Simulation summary

Within ωB97X-D3(BJ), gaseous SiHClBr2⁺ (doublet, cation of: dibromochlorosilane) is found to have a Cl–Si–H angle of 117 degrees.